Computed values

detailed balance with unit sticking on RPBE//rev-vdW-DF2 run on Zn adatom on Ru(0001) (remark: the same calculation in rev-vdW-DF2 missed its lab check on binding energies) finished: lg(k_des/s⁻¹) at T = 200 °C = 1.7, lg(k_des/s⁻¹) at T = 300 °C = 3.8, lg(k_des/s⁻¹) at T = 400 °C = 5.2